{"compound": "Ba2SrTi3O9", "space_group": "Cm", "system": "+1.5% shear, axes [001] and [100]", "method": "PBEsol", "remark": "doubtful", "direction-averaged hole mass m_h (harmonic mean) [m_0]": 1.307}
{"compound": "Al7P2AsSb4", "space_group": "R3m", "method": "PBEsol", "mean atomic volume [Å³/atom]": 26}